First-principles data

formula  space group  system  theory  remark  result
BiOsBa2O6  #148  under 3 GPa pressure  r2SCAN+rVV10  not the ground state  magnetic moment per atom 0.3 μB/atom
BeCdSSe  #156  -  DD-RSH-CAM  -  calculated energy gap 3.2 eV